Calculated properties

With r²SCAN, we obtain for monoclinic ordered Sc0.125Al0.875N (space group Cm, no. 8) a pressure shift rate of the highest-frequency vibrational mode of 4.1 cm-1/GPa, a mode Grüneisen parameter γ of the highest optical phonon of 1.06, a min. Grüneisen γ (modes ≥ 50 cm-1) of -0.57 and a bulk modulus (K) of 198 GPa.
Calculations on Gd2B4O9 (space group P-1) with r²SCAN yield a pressure shift rate of the highest-frequency vibrational mode of 3.7 cm-1/GPa, a mode Grüneisen parameter γ of the highest optical phonon of 0.41, a min. Grüneisen γ (modes ≥ 50 cm-1) of 0.09 and a bulk modulus (K) of 154 GPa.